DFT (PBEsol) run on CoV3 (P63/mmc) finished: electronic DOS in a window of about ±0.2 eV centered on the Fermi energy = 1.370 states/eV per atom
HISS run on Pb5CoGd (P4/mmm), +2% equibiaxial strain in (001) finished: net spin moment = 1.29 μ_B/atom
hybrid DFT (HSE06) run on AgMn2Ta3 (P4/mmm), with the lattice vectors of Hf3Mn2Ag finished: computed E_g = 0.00 eV
DFT (PBEsol) run on langasite-type Ca3Ga3Si2TaO14 finished: average electron effective mass = 0.63 mₑ
hybrid DFT (HSE06) run on SnSr3Te4 (Pmm2) finished: computed direct band gap = 1.288 eV
r²SCAN+rVV10 run on Pd2SeS3 (P21) finished: smallest first-neighbour distance of selenium = 2.240 Å, maximum first-shell Se–neighbour separation r_max = 2.433 Å
DFT (r2SCAN) run on ZrPt7 (I4/mmm) finished: E_f = -0.58 eV atom⁻¹
vdW-DF2 run on BiZrSc (I4/mmm), -1.5% equibiaxial strain in (110) finished: mean atomic volume = 25.8 Å³/atom